Computed values

Y$_4$NiTe$_3$ (Cmmm, #65) by r2SCAN+rVV10 -> stiffness coefficient c$_{11}$ 108 GPa, stiffness coefficient c$_{12}$ 30.1 GPa, stiffness coefficient c$_{13}$ 58.9 GPa, stiffness coefficient c$_{22}$ 128 GPa, stiffness coefficient c$_{23}$ 23.0 GPa, stiffness coefficient c$_{33}$ 109 GPa
monoclinic neodymium aluminum borate (C2/c, #15) by DFT (r2SCAN) -> stiffness coefficient c$_{44}$ 72.8 GPa, stiffness coefficient c$_{55}$ 106 GPa, stiffness coefficient c$_{66}$ 109 GPa, stiffness coefficient c$_{15}$ 27.3 GPa, stiffness coefficient c$_{25}$ 48.6 GPa, stiffness coefficient c$_{35}$ 37.3 GPa
Ca$_2$LaMoO$_6$ (P-1, #2) by r2SCAN+U -> stiffness coefficient c$_{11}$ 227 GPa, stiffness coefficient c$_{12}$ 112 GPa, stiffness coefficient c$_{13}$ 79.2 GPa, stiffness coefficient c$_{22}$ 203 GPa, stiffness coefficient c$_{23}$ 80.6 GPa, stiffness coefficient c$_{33}$ 156 GPa
YNi$_4$CuSn$_2$ (R-3m, #166) by DFT (r2SCAN) -> stiffness coefficient c$_{11}$ 206 GPa, stiffness coefficient c$_{12}$ 129 GPa, stiffness coefficient c$_{13}$ 83.6 GPa, stiffness coefficient c$_{33}$ 131 GPa, stiffness coefficient c$_{44}$ 43.7 GPa, stiffness coefficient c$_{14}$ -17.3 GPa